* ordered CdS$_{0.5}$Se$_{0.5}$, 2D sheet: DFT (PBEsol) mean NN distance 2.663 Å, out-of-plane distance between the outermost atoms 3.128 Å, lattice parameter a 3.790 Å, average Cd-site bond length (first coordination sphere) 2.705 Å